Relaxed structures from a DFT study of randomly placed Al atoms on Co sites in CoAl (Pm-3m); 6.1 per 100 lattice sites, or 12% of the Co sites, begun with parallel moments

They can include metastable forms, forms that only their symmetry keeps from distorting, and reference structures, such as a clean host or a free molecule. Many lattices were held, and may come from another functional. Learned potentials proposed many of the starting structures, and made any amorphous part.

A periodic cell (119 Al and 93 Co atoms), relaxed in PBEsol with the lattice free:
212
Lattice="-0.0056 -11.4448 5.7244 2.8582 -5.7192 -11.4451 14.3004 2.867 2.8599" pbc="T T T"
Al 4.364 -7.11 -9.957
Al 10.018 -4.292 -9.99
Co 2.811 -8.605 -8.604
Co 5.73 -8.578 -8.553
Co 2.802 -5.751 -8.586
Co 8.63 -5.764 -8.586
Co 11.43 -5.738 -8.576
Co 5.735 -5.737 -8.51
Al 4.161 -4.311 -7.277
Al 4.181 -7.233 -7.228
Al 7.243 -7.217 -7.218
Al 12.877 -7.152 -7.167
Al 7.271 -4.295 -7.243
Al 10.026 -4.297 -7.163
Al 4.285 -12.71 -7.126
Al 4.282 -9.988 -7.112
Al 7.163 -9.988 -7.125
Al 10.017 -9.995 -7.149
Al 10.037 -7.155 -7.142
Al 12.81 -4.381 -7.086
Al 15.687 -4.3 -7.018
Co 2.897 -14.286 -5.767
Al 5.689 -14.346 -5.763
Al 5.681 -5.801 -5.765
Co 2.829 -11.403 -5.7
Co 5.713 -11.423 -5.675
Co 11.444 -11.397 -5.72
Co 2.827 -8.58 -5.718
Co 8.602 -8.567 -5.722
Co 11.473 -8.556 -5.736
Co 14.268 -8.587 -5.704
Co 17.109 -8.595 -5.702
Co 5.699 -8.476 -5.737
Co 11.458 -5.765 -5.716
Co 2.874 -5.745 -5.74
Co 8.588 -5.749 -5.738
Co 14.277 -5.736 -5.694
Co 2.924 -2.874 -5.729
Al 5.645 -2.878 -5.728
Co 8.582 -2.87 -5.714
Co 11.482 -2.889 -5.727
Co 14.266 -2.839 -5.741
Co 8.602 -11.398 -5.649
Al 7.09 -9.932 -4.364
Al 10.099 -9.914 -4.362
Al 10.081 -4.359 -4.371
Al 10.097 -1.42 -4.41
Al 7.148 -12.872 -4.282
Al 10.067 -12.941 -4.338
Al 12.816 -12.784 -4.339
Al 4.271 -9.989 -4.293
Al 12.869 -10 -4.272
Al 10.019 -7.149 -4.279
Al 12.871 -7.144 -4.285
Al 15.712 -7.135 -4.281
Al 7.218 -4.371 -4.294
Al 1.414 -4.304 -4.336
Al 12.875 -4.284 -4.275
Al 15.692 -4.283 -4.271
Al 12.866 -1.425 -4.278
Al 15.703 -1.431 -4.285
Al 4.225 -15.812 -4.25
Al 7.195 -15.8 -4.223
Al 4.23 -12.807 -4.247
Al 15.649 -9.932 -4.203
Al 4.192 -7.218 -4.236
Al 7.25 -7.201 -4.228
Al 4.164 -4.332 -4.192
Co 5.791 -2.856 -2.955
Co 2.855 -14.285 -2.888
Co 5.703 -14.314 -2.861
Co 8.596 -14.277 -2.881
Co 11.51 -14.32 -2.864
Co 2.8 -11.412 -2.887
Co 5.764 -11.437 -2.894
Al 8.656 -11.356 -2.87
Co 11.389 -11.42 -2.864
Co 5.736 -8.575 -2.9
Co 11.459 -8.554 -2.861
Co 5.756 -5.721 -2.936
Co 11.447 -5.722 -2.867
Co 14.286 -5.711 -2.859
Co 11.384 -2.865 -2.872
Co 14.284 -2.856 -2.858
Al 14.233 -14.337 -2.838
Co 14.288 -11.468 -2.848
Co 2.837 -8.584 -2.787
Co 8.611 -8.641 -2.846
Co 14.269 -8.543 -2.845
Co 2.833 -5.739 -2.799
Co 8.618 -5.674 -2.841
Co 2.855 -2.86 -2.847
Al 8.62 -2.876 -2.832
Al 1.375 -10.023 -1.554
Al 1.366 -4.264 -1.595
Al 7.164 -12.874 -1.46
Al 4.22 -12.798 -1.508
Al 4.352 -10.08 -1.518
Al 1.274 -7.142 -1.521
Al 4.421 -7.124 -1.549
Al 12.856 -4.282 -1.451
Al 4.398 -4.196 -1.517
Al 1.467 -1.411 -1.468
Al 12.857 -1.427 -1.47
Al 10.069 -12.959 -1.41
Al 12.808 -12.795 -1.378
Al 15.768 -12.809 -1.394
Al 12.874 -10 -1.45
Al 15.705 -9.998 -1.445
Al 7.082 -9.927 -1.393
Al 10.099 -9.913 -1.372
Al 7.164 -7.143 -1.436
Al 10.018 -7.144 -1.44
Al 12.864 -7.133 -1.44
Al 15.703 -7.126 -1.439
Al 7.097 -4.369 -1.369
Al 10.089 -4.361 -1.37
Al 15.715 -4.279 -1.439
Al 4.295 -1.462 -1.415
Al 7.037 -1.456 -1.326
Al 10.13 -1.436 -1.315
Co 8.613 -11.424 -0.084
Al 2.866 -5.607 -0.094
Co 8.587 -2.883 -0.053
Co 14.249 -2.85 -0.05
Co 5.712 -11.482 -0.046
Co 2.81 -11.421 -0.031
Co 11.419 -11.419 -0.026
Co 14.291 -11.435 -0.006
Al 2.873 -8.598 -0.045
Co 14.263 -8.589 0.012
Co 5.623 -8.544 0.029
Co 8.591 -8.547 -0.015
Co 11.474 -8.528 -0.001
Co 5.656 -5.703 0.021
Co 8.61 -5.715 -0.01
Co 11.447 -5.719 0.01
Co 14.259 -5.711 -0.039
Co 2.825 -2.943 0.002
Co 5.723 -2.885 0.042
Co 11.442 -2.897 0.011
Co 2.871 0.003 0.021
Co 8.584 -0.032 -0.045
Co 11.433 -0.007 0.027
Co 14.272 -0.007 -0.041
Co 5.71 -0.029 0.051
Al 7.155 -10.006 1.269
Al 12.873 1.429 1.317
Al 7.154 -12.802 1.355
Al 4.303 -10.14 1.439
Al 12.805 -10.074 1.367
Al 15.77 -10.073 1.373
Al 10.049 -9.923 1.367
Al 7.204 -7.078 1.366
Al 9.999 -7.147 1.447
Al 12.826 -7.073 1.393
Al 7.178 -4.287 1.431
Al 9.997 -4.288 1.435
Al 12.865 -4.29 1.447
Al 4.286 -1.451 1.434
Al 12.802 -1.484 1.376
Al 7.18 -1.448 1.435
Al 9.993 -1.442 1.447
Al 9.939 1.344 1.378
Al 1.478 -12.959 1.465
Al 4.231 -12.813 1.498
Al 1.492 -10.07 1.518
Al 1.415 -7.056 1.46
Al 4.3 -7.062 1.505
Al 4.353 -4.224 1.523
Al 1.427 -4.287 1.589
Co 14.286 -11.396 2.837
Co 11.479 -8.579 2.829
Co 11.4 -2.861 2.841
Co 2.847 -11.464 2.886
Co 5.806 -11.437 2.862
Al 8.597 -11.38 2.923
Co 11.357 -11.428 2.852
Co 2.876 -8.572 2.932
Al 5.761 -8.595 2.892
Co 8.502 -8.629 2.868
Al 14.279 -8.599 2.875
Co 2.88 -5.681 2.903
Co 5.77 -5.716 2.872
Co 8.585 -5.702 2.866
Co 11.411 -5.708 2.858
Co 14.328 -5.747 2.908
Co 5.781 -2.861 2.867
Co 8.589 -2.859 2.873
Co 14.312 -2.771 2.855
Co 11.467 0.034 2.862
Al 14.28 -0.008 2.898
Co 14.252 2.773 2.894
Al 12.803 -4.219 4.212
Al 1.375 -10.174 4.308
Al 4.309 -10.169 4.294
Al 12.784 -10.082 4.322
Al 9.997 -7.138 4.276
Al 12.734 -7.14 4.296
Al 4.316 -7.004 4.331
Al 10.006 -4.289 4.297
Al 12.779 -1.489 4.35
Al 10.085 -9.911 4.352
Al 7.208 -7.074 4.366
Al 7.134 -10.003 4.479
Co 5.667 -8.569 5.719
Co 8.616 -8.577 5.726
Co 14.26 -8.592 5.662
Co 11.474 -5.683 5.743
Al 14.278 -5.669 5.741
Co 11.421 -8.544 5.78
Al 12.868 -7.16 7.186

A periodic cell (119 Al and 93 Co atoms, net moment 1.1 μB), relaxed in PBEsol with the lattice free:
212
Lattice="-2.8548 5.7237 -11.3932 2.8545 -11.4452 -5.6955 -14.2771 -2.8626 0.0004" pbc="T T T"
Co -0.043 -5.723 -16.989
Al -12.796 -7.067 -15.704
Al -10.082 -7.074 -15.69
Al -7.043 -7.072 -15.702
Al -7.225 -4.371 -15.675
Al -4.162 -4.422 -15.652
Al -1.489 -4.194 -15.717
Al -4.273 -7.155 -15.636
Co -14.299 -5.723 -14.261
Al -11.438 -2.875 -14.276
Co -8.549 -2.814 -14.251
Co -11.49 -8.57 -14.166
Al -8.555 -8.561 -14.235
Co -8.563 -5.759 -14.236
Co -5.704 -5.655 -14.218
Co -2.764 -5.741 -14.214
Al -0.012 -5.699 -14.244
Co -11.432 -5.6 -14.239
Al -5.676 -2.864 -14.214
Co -14.267 -2.815 -14.248
Co -2.907 -2.842 -14.224
Al -12.867 -10.164 -12.83
Al -1.458 -7.215 -12.757
Al -7.065 -7.08 -12.762
Al -4.264 -7.139 -12.827
Al -12.874 -6.981 -12.834
Al -10.021 -7.006 -12.832
Al -7.196 -4.339 -12.756
Al -1.478 -4.217 -12.753
Al -1.427 -1.423 -12.824
Al -4.277 1.432 -12.82
Al -7.064 1.479 -12.751
Al -4.203 -4.363 -12.745
Al -12.925 -4.312 -12.745
Al -9.938 -4.316 -12.749
Al -15.77 -1.496 -12.735
Al -12.915 -1.512 -12.728
Al -9.943 -1.52 -12.727
Al -7.122 -1.429 -12.678
Al -4.209 -1.36 -12.737
Co -8.626 -8.559 -11.491
Al -11.48 -8.548 -11.455
Co -2.846 -8.572 -11.401
Co 0.014 -8.595 -11.398
Co -5.689 -8.544 -11.426
Co -14.315 -5.709 -11.365
Co -11.434 -5.718 -11.361
Co -8.561 -5.734 -11.356
Co -5.686 -5.702 -11.37
Co -2.833 -5.74 -11.367
Co 0.056 -5.716 -11.435
Co -14.312 -2.885 -11.355
Co -11.429 -2.851 -11.359
Co -8.539 -2.882 -11.354
Co -5.68 -2.876 -11.419
Co -2.865 -2.846 -11.363
Co -14.273 -0.02 -11.427
Co -8.575 0.008 -11.41
Co -5.683 -0.001 -11.366
Co -5.686 2.833 -11.367
Co -2.875 2.843 -11.383
Co -14.329 2.852 -11.358
Al -11.431 0.012 -11.334
Co -2.854 -0.004 -11.341
Co -8.519 2.851 -11.346
Co -11.427 2.819 -11.239
Al -7.175 -9.88 -10.086
Al -4.279 -9.906 -10.063
Al -10.012 -10.004 -9.992
Al -1.409 -7.153 -9.981
Al -7.138 -7.148 -9.973
Al -4.272 -7.148 -9.969
Al -12.859 -4.291 -9.951
Al -9.999 -4.29 -9.956
Al -7.121 -4.275 -9.966
Al -4.276 -4.278 -9.962
Al -1.42 -4.3 -9.972
Al -7.114 -1.438 -9.951
Al -1.437 -1.436 -9.954
Al -15.684 1.346 -9.999
Al -4.278 1.411 -9.95
Al -1.435 1.427 -9.953
Al -4.331 4.211 -10
Al -12.894 -10.081 -9.922
Al -12.913 -7.078 -9.923
Al -9.954 -7.11 -9.93
Al -12.921 -1.512 -9.895
Al -9.926 -1.505 -9.9
Al -4.294 -1.445 -9.945
Al -13.014 1.439 -9.925
Al -9.84 1.431 -9.939
Al -7.11 1.42 -9.943
Al -5.773 -11.471 -8.561
Co -11.437 -8.571 -8.607
Co -8.589 -8.599 -8.556
Co -5.729 -8.589 -8.568
Co -11.43 -5.718 -8.558
Co -8.577 -5.72 -8.563
Co -5.716 -5.693 -8.586
Co -2.823 -5.73 -8.586
Co 0.032 -5.7 -8.568
Co -2.843 -2.863 -8.554
Co -11.412 0 -8.628
Co -2.845 -0.005 -8.554
Co -2.873 2.847 -8.552
Co -11.386 -11.46 -8.544
Al -8.579 -11.477 -8.512
Co -2.837 -8.62 -8.511
Co 0.002 -8.593 -8.547
Co -14.306 -2.891 -8.524
Co -11.428 -2.884 -8.53
Co -8.55 -2.874 -8.533
Co -5.698 -2.862 -8.472
Co -0.022 -2.849 -8.532
Co -14.292 -0.049 -8.53
Co -8.556 -0.006 -8.544
Co -5.709 -0.005 -8.544
Co -5.697 2.846 -8.53
Co -8.567 2.873 -8.512
Al -4.346 -7.093 -7.2
Al -1.349 -7.074 -7.225
Al -7.201 -4.363 -7.2
Al -4.181 -4.364 -7.203
Al -7.183 -1.367 -7.159
Al -4.22 -1.369 -7.171
Al -10.083 -12.954 -7.059
Al -12.845 -10.015 -7.134
Al -4.351 -9.953 -7.097
Al -1.261 -10.039 -7.136
Al 1.445 -10.019 -7.129
Al -10.082 -9.93 -7.092
Al -12.841 -7.144 -7.139
Al -10.014 -7.147 -7.148
Al -7.146 -7.137 -7.15
Al -12.864 -4.311 -7.139
Al -10.018 -4.304 -7.141
Al -1.414 -4.289 -7.131
Al -12.85 -1.451 -7.127
Al -10.014 -1.43 -7.135
Al -1.437 -1.445 -7.123
Al -12.846 1.286 -7.128
Al -9.933 1.354 -7.075
Al -7.121 1.424 -7.117
Al -4.283 1.414 -7.12
Al -1.44 1.406 -7.122
Al -7.161 -9.869 -7.037
Co -5.716 -11.462 -5.767
Co -8.586 -11.412 -5.789
Co -2.815 -11.397 -5.766
Co -8.55 -2.886 -5.775
Co 0.045 -11.48 -5.696
Co -11.444 -11.443 -5.722
Co -11.462 -8.564 -5.7
Co -8.61 -8.571 -5.67
Al -2.757 -8.566 -5.736
Co -5.69 -8.55 -5.695
Co -0.045 -8.539 -5.712
Co -2.816 -5.776 -5.732
Co -11.449 -5.708 -5.695
Co -8.593 -5.722 -5.74
Co 0.013 -5.705 -5.737
Co -5.708 -5.63 -5.715
Co -14.317 -2.887 -5.736
Co -11.464 -2.892 -5.741
Al -5.667 -2.94 -5.748
Co -2.846 -2.867 -5.729
Co 0 -2.869 -5.714
Co -14.283 -0.022 -5.681
Co -11.427 -0.02 -5.659
Co -2.839 -0.002 -5.703
Co -8.566 -0.009 -5.635
Co -5.694 -0.028 -5.648
Al -10.021 -7.127 -4.393
Al -7.142 -7.127 -4.405
Al -10.03 -1.563 -4.407
Al -10.081 -10.058 -4.34
Al -7.077 -10.063 -4.334
Al -12.914 -7.202 -4.332
Al -4.318 -7.097 -4.349
Al 1.425 -7.139 -4.265
Al -1.309 -7.019 -4.258
Al -9.969 -4.257 -4.33
Al -7.283 -4.303 -4.268
Al -4.124 -4.311 -4.264
Al -1.413 -4.279 -4.269
Al -12.915 -4.249 -4.339
Al -12.919 -1.504 -4.338
Al -7.179 -1.507 -4.34
Al -4.149 -1.451 -4.287
Al -1.408 -1.452 -4.276
Al -1.421 1.413 -4.269
Al -4.215 1.487 -4.337
Co -14.28 -2.876 -2.864
Co -11.451 -2.861 -2.859
Co -5.692 -2.866 -2.884
Co -8.592 -2.804 -2.863
Al -5.687 -0.007 -2.854
Co -2.837 -0.017 -2.857
Co -8.577 -5.771 -2.789
Co -2.862 -5.773 -2.814
Al -11.46 -5.73 -2.824
Al -5.733 -5.696 -2.803
Co 0.02 -5.696 -2.822
Co -2.832 -2.86 -2.838
Co 0.052 -2.867 -2.84
Al -12.932 -4.236 -1.352
Al -10.001 -4.186 -1.422
Al -7.158 -4.159 -1.405
Al -4.211 -1.501 -1.36
Al -1.407 -1.442 -1.431
Al -10.004 -1.561 -1.293
Al -7.128 -1.538 -1.312

A periodic cell (119 Al and 93 Co atoms, net moment 9.6 μB), relaxed in PBEsol with the lattice free:
212
Lattice="-0.0051 -5.7008 11.4782 -8.5727 8.562 5.7483 -11.4247 -8.56 -2.8688" pbc="T T T"
Al -12.697 -7.091 -1.478
Al -10.042 -7.087 -1.376
Al -7.228 -4.338 -1.245
Co -11.482 -8.557 0.042
Co -14.275 -5.757 -0.006
Co -8.644 -5.755 0.044
Co -5.734 -2.862 -0.048
Co -8.652 -2.848 -0.038
Co -11.462 -5.712 0.063
Al -4.291 -4.408 1.342
Al -7.285 -1.446 1.322
Al -4.303 -1.422 1.273
Al -1.263 -1.378 1.291
Al -15.706 -4.28 1.447
Al -7.243 -4.349 1.378
Al -10.015 -7.149 1.458
Al -12.873 -4.268 1.459
Al -10.028 -4.263 1.466
Al -12.866 -1.425 1.453
Al -10.02 -1.414 1.467
Al -12.788 -7.044 1.556
Co -8.593 -8.573 2.843
Al -2.745 -2.859 2.824
Co -11.406 -8.531 2.912
Co -14.275 -5.675 2.926
Co -11.422 -5.663 2.911
Co -8.609 -5.705 2.867
Co -5.757 -5.606 2.902
Co -14.29 -2.861 2.882
Al -5.777 -2.918 2.908
Co -17.107 -2.832 2.905
Co -11.447 -2.83 2.883
Co -8.546 -2.841 2.878
Al -17.138 -0.025 2.882
Co -14.374 0.031 2.897
Co -11.43 -0.016 2.896
Co -8.477 -0.008 2.908
Al -5.816 0.029 2.901
Al -2.787 0.066 2.866
Co -8.541 2.834 2.9
Co -5.735 2.807 2.892
Al -7.217 -7.188 4.229
Al -12.863 -9.973 4.319
Al -10.001 -9.976 4.279
Al -12.864 -7.111 4.326
Al -10.01 -7.107 4.293
Al -15.708 -4.279 4.332
Al -12.863 -4.257 4.318
Al -10.036 -4.254 4.312
Al -7.335 -4.305 4.345
Al -12.867 -1.426 4.309
Al -10.01 -1.424 4.31
Al -9.988 1.409 4.316
Al -9.979 4.26 4.31
Al -7.116 4.266 4.314
Al -4.159 -4.337 4.363
Al -18.612 -1.494 4.401
Al -15.651 -1.494 4.39
Al -12.788 1.339 4.383
Al -7.211 1.501 4.414
Al -4.284 1.555 4.435
Al -12.717 4.265 4.424
Al -7.275 -1.443 4.473
Al -4.29 -1.42 4.497
Al -1.299 -1.41 4.451
Al -15.754 1.388 4.481
Co -11.434 -11.444 5.689
Co -8.619 -8.554 5.715
Co -14.282 -8.544 5.743
Co -11.425 -8.515 5.696
Co -11.468 -5.677 5.727
Co -8.616 -5.71 5.738
Al -5.724 -5.698 5.746
Co -5.735 -2.94 5.72
Co -11.438 -2.844 5.74
Co -2.826 -2.836 5.707
Co -17.169 -0.033 5.745
Co -5.735 0.031 5.721
Co -2.838 0.036 5.732
Co -14.274 2.82 5.708
Co -8.557 2.853 5.748
Co -8.539 5.674 5.734
Co -14.288 -5.704 5.751
Co -17.129 -2.857 5.761
Co -14.262 -2.867 5.764
Co -8.628 -2.866 5.788
Co -14.273 -0.012 5.773
Co -11.406 -0.027 5.764
Co -8.596 0.013 5.788
Co -11.378 2.804 5.763
Co -5.717 2.878 5.784
Co -11.382 5.685 5.852
Al -10.062 -10.013 7.069
Al -12.775 -9.891 7.099
Al -10.094 -7.074 7.098
Al -7.254 -7.119 7.101
Al -1.474 -4.228 7.136
Al -9.897 4.192 7.108
Al -15.712 -7.137 7.168
Al -12.873 -7.135 7.181
Al -4.181 -7.045 7.244
Al -15.717 -4.29 7.163
Al -12.859 -4.282 7.17
Al -10.035 -4.28 7.175
Al -7.225 -4.238 7.244
Al -4.213 -4.204 7.244
Al -18.573 -1.435 7.186
Al -15.718 -1.423 7.168
Al -12.846 -1.435 7.172
Al -10.015 -1.431 7.182
Al -7.13 -1.421 7.183
Al -4.288 -1.418 7.189
Al -15.725 1.43 7.2
Al -12.85 1.418 7.182
Al -9.994 1.414 7.193
Al -7.134 1.444 7.183
Al -4.287 1.432 7.197
Al -7.12 4.296 7.189
Co -11.441 -11.348 8.583
Co -8.48 -11.343 8.614
Co -14.294 -8.62 8.612
Co -11.368 -8.547 8.609
Co -8.597 -5.783 8.587
Co -5.754 -5.755 8.552
Co -17.128 -5.722 8.585
Co -14.311 -5.728 8.581
Co -11.45 -5.716 8.593
Co -2.798 -5.684 8.636
Co -19.972 -2.869 8.641
Co -14.312 -2.871 8.565
Co -11.439 -2.871 8.645
Co -17.12 -2.836 8.578
Co -8.567 -2.836 8.59
Co -5.732 -2.838 8.609
Co -14.316 0.006 8.565
Co -11.422 -0.013 8.649
Co -8.535 0.029 8.584
Co -5.732 0.027 8.593
Co -11.379 2.903 8.596
Co -8.523 2.872 8.59
Co -5.713 2.858 8.613
Co -8.646 5.689 8.639
Al -8.662 -8.584 8.658
Al -5.71 -8.502 8.668
Co -2.849 -2.819 8.683
Al -9.935 -4.348 9.929
Al -12.983 -1.435 9.921
Al -9.891 -1.412 9.905
Al -12.881 1.464 9.874
Al -15.709 -7.132 10.031
Al -12.865 -7.142 10.033
Al -12.934 -4.356 9.95
Al -15.718 -4.291 10.011
Al -7.162 -4.25 10.036
Al -4.365 -4.326 9.983
Al -1.403 -4.265 10.042
Al -18.478 -4.218 9.959
Al -15.719 -1.419 10.014
Al -4.36 -1.348 9.957
Al -7.129 1.427 10.045
Al -9.893 1.506 9.964
Al -7.129 4.28 10.041
Al -10.095 -10.06 10.136
Al -12.801 -9.915 10.117
Al -10.106 -7.058 10.129
Al -4.195 -7.037 10.119
Al -7.154 -1.414 10.051
Al -9.892 4.201 10.138
Al -7.18 -6.988 10.152
Co -14.23 -2.877 11.448
Al -11.395 -2.919 11.422
Co -17.154 -2.843 11.421
Co -5.694 -2.81 11.448
Al -2.855 -2.759 11.438
Al -11.419 0.042 11.38
Co -14.274 -8.555 11.474
Co -11.442 -8.537 11.524
Co -17.204 -5.72 11.476
Co -14.278 -5.72 11.451
Co -5.747 -5.655 11.54
Co -11.443 -5.635 11.489
Co -8.63 -5.647 11.486
Co -2.828 -5.612 11.534
Co -8.689 -2.828 11.454
Co -8.62 0.001 11.469
Co -5.693 -0.022 11.461
Co -14.251 0.069 11.477
Co -11.386 2.797 11.487
Co -8.512 2.829 11.557
Al -15.731 -4.293 12.745
Al -15.746 -1.443 12.727
Al -15.655 -7.185 12.85
Al -7.232 -4.164 12.82
Al -7.069 1.337 12.839
Al -12.877 -4.405 12.937
Al -4.361 -4.185 12.866
Al -18.526 -4.101 12.939
Al -12.849 -1.438 12.903
Al -7.154 -1.429 12.902
Al -9.973 1.423 12.95
Al -9.955 -4.339 13.029
Al -9.929 -1.429 13.033
Al -4.35 -1.375 12.998
Co -19.871 -5.674 14.277
Al -14.352 -2.903 14.409
Co -11.466 -2.88 14.356
Co -11.461 -0.003 14.368
Co -8.553 0.013 14.358
Co -5.715 0.005 14.353
Al -8.456 2.87 14.36
Al -7.12 1.278 15.797
Al -10.034 1.378 15.839
